MACE-MPA-0 (machine-learned potential) gives CaTeO4 (space group P6_222) a G_Hill of 17.20 GPa, a Young's modulus E in the Hill approximation of 46.53 GPa, a stiffness matrix element C11 of 92.15 GPa, a stiffness matrix element C12 of 36.53 GPa, a stiffness matrix element C13 of 29.24 GPa and a stiffness matrix element C33 of 98.98 GPa.

PBEsol predicts that Pd3Ru (space group Pm-3m) has a G_Hill of 98.18 GPa, a Young's modulus E in the Hill approximation of 258.9 GPa, a stiffness matrix element C11 of 317.4 GPa, a stiffness matrix element C12 of 197.8 GPa, a stiffness matrix element C44 of 136.8 GPa and a Poisson's ratio (Voigt–Reuss–Hill average) of 0.318.

CHGNet 0.3.0 (machine-learned potential) predicts that Sr2MnSnO6 (space group P4/mmm) (remark: not the ground state) has a G_Hill of 63.33 GPa, a Young's modulus E in the Hill approximation of 162.3 GPa, a stiffness matrix element C11 of 213.9 GPa, a stiffness matrix element C12 of 78.77 GPa, a stiffness matrix element C13 of 76.43 GPa and a stiffness matrix element C33 of 224.0 GPa.

PET-OMat-S (machine-learned potential) gives AgLi2N (space group P4/mmm) a G_Hill of 22.63 GPa, a Young's modulus E in the Hill approximation of 58.65 GPa, a stiffness matrix element C11 of 90.01 GPa, a stiffness matrix element C12 of 7.61 GPa, a stiffness matrix element C13 of 18.68 GPa and a stiffness matrix element C33 of 193.8 GPa.

PBEsol predicts that ordered Zr0.5Hf0.5O2 (space group R-3m) has a G_Hill of 115.9 GPa, a Young's modulus E in the Hill approximation of 303.2 GPa, a stiffness matrix element C11 of 410.5 GPa, a stiffness matrix element C12 of 163.1 GPa and a stiffness matrix element C13 of 216.1 GPa.

LDA gives ordered Cd0.5Zn0.5S (space group P-4m2) a G_Hill of 26.24 GPa, a Young's modulus E in the Hill approximation of 70.71 GPa, a stiffness matrix element C11 of 118.9 GPa, a stiffness matrix element C12 of 43.03 GPa and a stiffness matrix element C13 of 67.52 GPa.

r2SCAN gives KSn2AsBr2 (space group P-6m2) a G_Hill of 12.40 GPa, a Young's modulus E in the Hill approximation of 32.76 GPa, a stiffness matrix element C11 of 39.54 GPa, a stiffness matrix element C12 of 22.84 GPa, a stiffness matrix element C13 of 23.32 GPa and a stiffness matrix element C33 of 60.99 GPa.

PET-OMat-S (machine-learned potential) predicts that TiTaAg2 (space group P4/mmm) has a G_Hill of 42.02 GPa, a Young's modulus E in the Hill approximation of 113.4 GPa, a stiffness matrix element C11 of 170.4 GPa, a stiffness matrix element C12 of 97.01 GPa, a stiffness matrix element C13 of 104.9 GPa and a stiffness matrix element C33 of 171.5 GPa.